First-principles data

r2SCAN+rVV10 run on amorphous SiO2 with a surface OH density of 4.1 nm⁻², band of the antisymmetric C-H stretch of CH3 bonded to C (4 modes per cell) at the reacting site before the step O-H* + (O)2Hf(NEtMe)2* → (O)3Hf(NEtMe)* + HNEtMe (earlier: Hf(NEtMe)4 binds at O-H and loses NEtMe as HNEtMe, then the grafted group loses NEtMe as HNEtMe to another O-H), lateral cell size 1.5 nm² (remark: such values missed their lab check in r2SCAN+rVV10; one small patch, and a learned potential made the glass) finished: lowest harmonic normal-mode frequency within the band = 3073 cm^-1, highest harmonic frequency in the band = 3117 cm^-1, ν̃_harm (E ⊥ surface) = 3108 cm^-1, harmonic frequency for in-plane polarization = 3099 cm^-1
r2SCAN+rVV10 run on otherwise hydrogen-covered silicon (110) face, band of the Si-H stretch of SiH bonded to three Si (2 modes per cell) beside the reacting site before the step SiH2Cl2(g) → SiH2Cl* + Cl* (at two bonded surface atoms (bare Si and bare Si)), lateral cell size 1.3 nm² finished: lowest harmonic normal-mode frequency within the band = 2140 cm^-1, highest harmonic frequency in the band = 2155 cm^-1
r2SCAN+rVV10 run on hydroxylated α-Al2O3(0001), with 15.3 bridging OH per nm², band of the bend of OH bonded to two Al (mixed with the rock of CH3 bonded to Al; the 2nd highest in wavenumber of 3 such; 2 modes per cell) at the reacting site after the step O-SiMe3* + Al2Me6 → O-Al2Me5* + SiMe4 (earlier: SiMe3(NMe2) binds at O-H and loses NMe2 as HNMe2), 1.4 nm² cell (remark: such values missed their lab check in r2SCAN+rVV10; the product may have lower forms; less sure, as it couples to atoms that were held) finished: lowest harmonic normal-mode frequency within the band = 876 cm^-1, highest harmonic frequency in the band = 887 cm^-1, ν̃_harm (E ⊥ surface) = 886 cm^-1, harmonic frequency for in-plane polarization = 878 cm^-1
r2SCAN+rVV10 run on β-Si3N4(0001) with 6.0 NH2 and 6.0 NH per nm², band of the Si-N stretch of NH2 bonded to Si (2 modes per cell) at the reacting site before the step N-H* + SiMe2(NMe2)2 → N-SiMe(NMe2)2* + CH4, 1.5 nm² cell (remark: such values missed their lab check in r2SCAN+rVV10) finished: lowest harmonic normal-mode frequency within the band = 834 cm^-1, highest harmonic frequency in the band = 842 cm^-1, ν̃_harm (E ⊥ surface) = 842 cm^-1, harmonic frequency for in-plane polarization = 836 cm^-1
r2SCAN+rVV10 run on hydroxylated monoclinic HfO2(-111), with 2.3 terminal OH and 2.3 bridging OH per nm², band of the scissor of CH2 bonded to Al and C (2 modes per cell) at the reacting site after the step O-H* + AlEt3 → O-AlEt2* + C2H6, 1.3 nm² cell (remark: such values missed their lab check in r2SCAN+rVV10; the product may have lower forms) finished: lowest harmonic normal-mode frequency within the band = 1430 cm^-1, highest harmonic frequency in the band = 1435 cm^-1